DFT results

Crystal & Space group & Case & Functional & Nitrogen Bader net charge at a total defect charge of -1 [e] \\
\hline
Bi3SbTe6 & R-3m & N_Te center, ordered alloy, 3-fold Bi-coordinated 6c site, mean host bond length 3.07 Å & r²SCAN+rVV10 & -1.32 \\